DFT results

LaAg3Au in Imm2 / mBEEF (remark: doubtful: the cell and its end members may not have kept one structure) / energy of mixing from LaAu4 and LaAg4 in the I4/mmm structure: -26.24 meV/atom
LaAg₂Au₂ in Immm / HSE06 (remark: doubtful: the cell and its end members may not have kept one structure) / energy of mixing from LaAu4 and LaAg4 in the I4/mmm structure: -38.39 meV/atom